DFT results

Ag6GeSO8 (space group I41/amd, No. 141)
functional: MACE-MPA-0 (machine-learned potential)
E_f: -0.88 eV atom⁻¹

KRuS3 (space group R-3m)
functional: DFT (r2SCAN)
E_f: -0.69 eV atom⁻¹

ordered Ga0.8Al0.2Sb (space group Cm, No. 8)
functional: DFT-PBEsol
remark: doubtful: it relaxed to a cell whose proportions differ from the given one's by over 8%
E_f: -0.11 eV atom⁻¹

ZnSnO2 (space group Pmmn, No. 59)
functional: revTPSS
remark: doubtful: it includes the strain energy of another functional's geometry
E_f: -1.12 eV atom⁻¹

LaPdAuSn2 (space group P4/nmm)
functional: DFT (r2SCAN)
E_f: -0.80 eV atom⁻¹

ordered Mg0.5Zn0.5Se (space group P4/mmm, No. 123)
functional: WC
E_f: -0.89 eV atom⁻¹

Pb3SnSeTe2S (space group Fmm2, No. 42)
functional: PET-OMat-S (machine-learned potential)
E_f: -0.43 eV atom⁻¹

BaSrPd2Rh4In8 (space group P2/m)
functional: mBEEF
remark: doubtful: it includes the strain energy of another functional's geometry
E_f: -0.50 eV atom⁻¹

RbAsS3 (space group Immm, No. 71)
functional: DFT (r2SCAN)
E_f: -0.61 eV atom⁻¹

FeCoNi2 (space group Pmm2, No. 25)
functional: MACE-MPA-0 (machine-learned potential)
E_f: -0.06 eV atom⁻¹

1T-SnSe2 (space group P-3m1)
functional: DFT (LDA)
remark: doubtful: it relaxed to a cell whose proportions differ from the given one's by over 8%
E_f: -0.35 eV atom⁻¹
observed: formation enthalpy = -124.7 kJ/mol (298 K)

Ta3P4 (space group Immm)
functional: rSCAN
remark: doubtful: it includes the strain energy of another functional's geometry
E_f: -0.71 eV atom⁻¹

PdPtAu7 (space group P-31m, No. 162)
functional: DFT (LDA)
remark: doubtful: it includes the strain energy of another functional's geometry
E_f: 0.01 eV atom⁻¹

Sr3Ta2TiO9 (space group P-3m1, No. 164)
functional: MACE-MPA-0 (machine-learned potential)
E_f: -3.14 eV atom⁻¹

ScMo2B6 (space group P6/mmm)
functional: hybrid DFT (HSE06)
E_f: -0.58 eV atom⁻¹

AlGa3N2As2 (space group R3m, No. 160)
functional: DFT (LDA)
E_f: -0.37 eV atom⁻¹

CaMgOS (space group P63mc, No. 186)
functional: TM
E_f: -2.31 eV atom⁻¹

PbCd2Se3 (space group P3m1, No. 156)
functional: DFT-PBEsol
E_f: -0.45 eV atom⁻¹

Cd7Cu (space group Fmmm)
functional: PET-OMat-S (machine-learned potential)
E_f: 0.05 eV atom⁻¹

Hf4Fe3Zn (space group P4/mmm, No. 123)
functional: vdW-DF-cx
E_f: -0.31 eV atom⁻¹

Co6NiTa2Si2 (space group P3m1)
functional: hybrid DFT (HSE06)
E_f: 0.11 eV atom⁻¹

ZrSi2GeO8 (space group Cm, No. 8)
functional: DFT (LDA)
remark: doubtful: it includes the strain energy of another functional's geometry
E_f: -2.78 eV atom⁻¹

BiTeF (space group P63mc, No. 186)
functional: PET-MAD-S 1.6+D3(BJ) (machine-learned potential)
E_f: -1.23 eV atom⁻¹

Ca2MnBiO6 (space group C2/m)
functional: WC
remark: doubtful: it includes the strain energy of another functional's geometry
E_f: -2.13 eV atom⁻¹

LaLu5IrTe2 (space group Amm2, No. 38)
functional: DFT-PBEsol
E_f: -0.78 eV atom⁻¹

RuCo4NiPt2 (space group R-3m, No. 166)
functional: DFT-PBEsol
E_f: 0.19 eV atom⁻¹

Cd2Sn2STe3 (space group Pmmm, No. 47)
functional: DFT-PBEsol
E_f: -0.31 eV atom⁻¹

KAlS2 (space group C2, No. 5)
functional: SCAN
remark: doubtful: it includes the strain energy of another functional's geometry
E_f: -1.49 eV atom⁻¹

ScZrNO2 (space group I212121)
functional: DFT (r2SCAN)
remark: doubtful: two programs disagree under PBEsol
E_f: -2.97 eV atom⁻¹

TiNb5B3 (space group R3)
functional: PET-OMat-S (machine-learned potential)
E_f: -0.30 eV atom⁻¹

In4P3As (space group R3m)
functional: DFT (LDA)
E_f: -0.21 eV atom⁻¹

Ti4C3Sn (space group R-3m, No. 166)
functional: PET-OMAD-S (machine-learned potential)
E_f: -0.89 eV atom⁻¹